Calculated properties

When Pca2₁ HfO2 with 6.25% In on cation sites, compensated by vacancies on 1.56% of O sites ((111) film, in-plane biaxial strain +2%, a single quasi-random Hf30In2O63 configuration) is calculated with PBEsol (remark: not checked against measurements), the ε_r^S (static, mean) is 24.7, the static dielectric constant normal to the film at fixed strain is 22.5, the mean electronic dielectric constant is 5.09, the static dielectric tensor component ε_11 at fixed strain, with 1 along the long axis a is 21.0, the κ along b (static, fixed strain) is 26.9 and the ε_c at fixed strain (static, polar axis) is 26.1.

When P42/nmc-phase HfO2 with 6.25% Mo cation substitution compensated by vacancies on 3.12% of the cation sites (zero pressure, one Hf29Mo2O64 SQS) is calculated with LDA (remark: the same calculation in r2SCAN+rVV10 missed its lab check; the tetragonal cell is distorted, and is tetragonal only on average), the ε_r^S (static, mean) is 40.3, the smallest principal value of ε_r^S (static) is 24.9, the intermediate principal static dielectric constant at constant strain is 42.4 and the highest principal static k value at fixed strain is 53.5.